First-principles data

formula  space group  method  formation enthalpy [eV atom⁻¹]
SrAuBi  P63/mmc  r2SCAN  -0.85